Relaxed structures from a DFT study of the aqueous cleavage of the Zn-O bond of Zn(OH)(H2O)2-OGa(OH)2(H2O) (a cluster model of an oxide of In, Ga, Zn or Sn, such as IGZO or ITO) by water; 3 further explicit waters, hydrolysis

They can include metastable forms and fragments. Learned potentials proposed many of the starting structures.

The products' complex (1 Ga, 17 H, 11 O and 1 Zn atoms, singlet), relaxed in B3LYP-D4 in a continuum of water:
30
pbc="F F F"
O -1.691 2.047 0.176
Ga -1.663 1.003 1.719
O -3.006 1.537 2.871
O -1.868 -0.779 1.143
O 0.067 1.126 2.421
Zn 1.17 -0.348 -0.994
O -0.834 -0.891 -1.259
O 0.606 1.722 -1.134
O 2.224 -0.286 -2.623
O 0.851 1.553 -3.906
O -0.032 -2.636 1.797
O 1.893 0.124 0.879
O 1.513 -2.407 -0.383
H -1.855 2.98 0.377
H -2.915 1.12 3.741
H -2.782 -1.092 1.214
H -1.295 -0.226 -1.792
H -1.303 -0.886 -0.367
H -0.278 1.897 -0.699
H 0.51 1.897 -2.096
H 1.43 0.814 -3.54
H 2.342 -1.166 -3.009
H 1.464 2.191 -4.301
H 0.133 0.736 3.305
H -0.723 -1.938 1.634
H 0.441 -2.347 2.591
H 1.187 0.512 1.501
H 2.256 -0.645 1.343
H 0.958 -2.566 0.432
H 1.2 -3.045 -1.042
